ZrNiAl-type LaPtSn / Meep, on r2SCAN / contrast for dense lines and spaces on the mask 92.6 % / reticle-induced offset in best focus between two pitches 11.8 nm
cubic SrMoO3 / Meep, on r2SCAN / contrast for dense lines and spaces on the mask 100 % / reticle-induced offset in best focus between two pitches 13.3 nm
Ti3Co5 in Cmmm / Meep, on r2SCAN / contrast for dense lines and spaces on the mask 92.4 % / reticle-induced offset in best focus between two pitches 14.8 nm
GdIrGe in Pnma / Meep, on r2SCAN / contrast for dense lines and spaces on the mask 95.9 % / reticle-induced offset in best focus between two pitches 5.6 nm
HgTl2In in Cmmm / Meep, on r2SCAN / contrast for dense lines and spaces on the mask 95.3 % / reticle-induced offset in best focus between two pitches 20.6 nm
Ti2Nb3Mo4 in I4/mmm / Meep, on r2SCAN / contrast for dense lines and spaces on the mask 90.7 % / reticle-induced offset in best focus between two pitches 14.1 nm
HfZrCO in R3m / Meep, on r2SCAN / contrast for dense lines and spaces on the mask 99.8 % / reticle-induced offset in best focus between two pitches 9.5 nm
Mn7InN2 in P4/mmm / Meep, on r2SCAN / contrast for dense lines and spaces on the mask 94.4 % / reticle-induced offset in best focus between two pitches 8.7 nm
CaMg4Ag2 in P4_2/mnm / Meep, on r2SCAN / contrast for dense lines and spaces on the mask 95.8 % / reticle-induced offset in best focus between two pitches 20.8 nm
MnPd2Ag in I4/mmm / Meep, on r2SCAN / contrast for dense lines and spaces on the mask 94.9 % / reticle-induced offset in best focus between two pitches 13.3 nm
NpPd8 in I4/mmm / Meep, on r2SCAN / contrast for dense lines and spaces on the mask 93.5 % / reticle-induced offset in best focus between two pitches 12.5 nm
TmCo2Ga3 in Cmcm / Meep, on r2SCAN / contrast for dense lines and spaces on the mask 93.4 % / reticle-induced offset in best focus between two pitches 8.3 nm
La2CoIrO6 in P21/c / Meep, on r2SCAN / contrast for dense lines and spaces on the mask 99.9 % / reticle-induced offset in best focus between two pitches 15.3 nm
Ti2CAs in P63/mmc / Meep, on r2SCAN / contrast for dense lines and spaces on the mask 94.2 % / reticle-induced offset in best focus between two pitches 7.9 nm
Y2ScTe4 in C2/m / Meep, on r2SCAN / contrast for dense lines and spaces on the mask 96.5 % / reticle-induced offset in best focus between two pitches 5.7 nm
HgZnSn2Sb4 in I-4 / Meep, on r2SCAN+rVV10 / contrast for dense lines and spaces on the mask 92.8 % / reticle-induced offset in best focus between two pitches 15.1 nm
Ca2IrO3 in Immm / Meep, on r2SCAN / contrast for dense lines and spaces on the mask 99.9 % / reticle-induced offset in best focus between two pitches 15.9 nm
C15 ZrZn2 in Fd-3m / Meep, on r2SCAN / contrast for dense lines and spaces on the mask 90.6 % / reticle-induced offset in best focus between two pitches 10.9 nm
Fe3Ni12Rh in P4/mmm / Meep, on r2SCAN / contrast for dense lines and spaces on the mask 94.7 % / reticle-induced offset in best focus between two pitches 9.5 nm
La11Ir4In9 in Cmmm / Meep, on r2SCAN / contrast for dense lines and spaces on the mask 92.9 % / reticle-induced offset in best focus between two pitches 14.1 nm
RuAl2 in I4/mmm / Meep, on r2SCAN / contrast for dense lines and spaces on the mask 94.7 % / reticle-induced offset in best focus between two pitches 5.2 nm
MgZrSb in I4/mmm / Meep, on r2SCAN / contrast for dense lines and spaces on the mask 91.8 % / reticle-induced offset in best focus between two pitches 12.3 nm
La2Sc2O in P4/mmm / Meep, on r2SCAN / contrast for dense lines and spaces on the mask 94.3 % / reticle-induced offset in best focus between two pitches 13.8 nm
AgCdSb in F-43m / Meep, on r2SCAN+rVV10 / contrast for dense lines and spaces on the mask 93.5 % / reticle-induced offset in best focus between two pitches 15.8 nm